Calculated properties

GaP:Si (F-43m, N_Si = 3.9×10²⁰ cm⁻³, 1.56% of P sites), periodic array of neutral dopants, at the undoped r2SCAN lattice, no spin-orbit coupling | r2SCAN (remark: the same calculation in HSE06 missed its lab check) | optical effective mass of holes m*_opt 0.479 mₑ | unscreened plasma energy ħω_p 1.05 eV
crystalline BAs (F-43m) containing 3.12 Be_B impurities per hundred B sites (1.1×10²¹ cm⁻³), periodic array of neutral dopants, at the undoped r2SCAN lattice, no spin-orbit coupling | HSE06 on r²SCAN geometries (remark: this method missed its lab check) | optical effective mass of holes m*_opt 0.354 mₑ | unscreened plasma energy ħω_p 2.11 eV
AlSb:Zn (F-43m, N_Zn = 2.7×10²⁰ cm⁻³, 1.56% of Al sites), periodic array of neutral dopants, at the undoped r2SCAN+rVV10 lattice, no spin-orbit coupling | LAK on r²SCAN geometries (remark: the same calculation in HSE06 missed its lab check) | optical effective mass of holes m*_opt 0.420 mₑ | unscreened plasma energy ħω_p 0.937 eV
AlP:Be (F-43m, N_Be = 3.8×10²⁰ cm⁻³, 1.56% of Al sites), periodic array of neutral dopants, at the undoped r2SCAN lattice, no spin-orbit coupling | HSE06 on r²SCAN geometries (remark: this method missed its lab check) | optical effective mass of holes m*_opt 0.618 mₑ | unscreened plasma energy ħω_p 0.921 eV
antimony-doped 2H-MoS2 (P63/mmc) at a doping level of 3.7×10²⁰ atoms/cm³ (1% S-site substitution), bulk layered crystal, periodic array of neutral dopants, at the undoped r2SCAN+rVV10 lattice, no spin-orbit coupling | TASK on r²SCAN+rVV10 geometries (remark: the same calculation in HSE06 missed its lab check) | optical effective mass of holes m*_opt 0.813 mₑ | unscreened plasma energy ħω_p 0.791 eV
GaP:Cd (F-43m, N_Cd = 3.9×10²⁰ cm⁻³, 1.56% of Ga sites), periodic array of neutral dopants, at the undoped r2SCAN lattice, no spin-orbit coupling | TASK on r²SCAN geometries (remark: the same calculation in HSE06 missed its lab check) | optical effective mass of holes m*_opt 0.464 mₑ | unscreened plasma energy ħω_p 1.07 eV
Si3Ge (P-4m2) with In on 0.521% of the Si sites (1.9×10²⁰ cm⁻³), ordered alloy, periodic array of neutral dopants, site beside 2 Si and 2 Ge, at the undoped r2SCAN lattice, site symmetry mm2, no spin-orbit coupling | LAK on r²SCAN geometries (remark: the same calculation in HSE06 missed its lab check; another form is close in energy, and other methods may prefer it; the mass is rough, as the band is strongly mixed) | optical effective mass of holes m*_opt 0.374 mₑ | unscreened plasma energy ħω_p 0.833 eV
crystalline GaAs (F-43m) containing 6.25 Sn_As impurities per hundred As sites (1.4×10²¹ cm⁻³), periodic array of neutral dopants, at the undoped r2SCAN lattice, no spin-orbit coupling | HSE06 on r²SCAN geometries (remark: this method missed its lab check; the mass is rough, as the band is strongly mixed) | optical effective mass of holes m*_opt 0.413 mₑ | unscreened plasma energy ħω_p 2.14 eV
GaP:Mg (F-43m, N_Mg = 7.7×10²⁰ cm⁻³, 3.12% of Ga sites), periodic array of neutral dopants, at the undoped r2SCAN lattice, no spin-orbit coupling | LAK on r²SCAN geometries (remark: the same calculation in HSE06 missed its lab check) | optical effective mass of holes m*_opt 0.515 mₑ | unscreened plasma energy ħω_p 1.44 eV